crystal	symmetry	case	method	result
Ti2As	#139	-	HISS	DOS within ~0.2 eV of EF 0.431 states/eV per atom
MgNiIn	#107	on the lattice of MgPtIn	r²SCAN	DOS within ~0.2 eV of EF 0.435 states/eV per atom; Fermi velocity averaged over the Fermi surface 6.410 10⁵ m/s; unscreened plasma energy averaged over polarisation directions 5.401 eV; free-carrier plasma energy in the ab plane 5.536 eV; ħω_p,c 5.119 eV; direction-averaged ρλ 11.80 10⁻¹⁶ Ω m²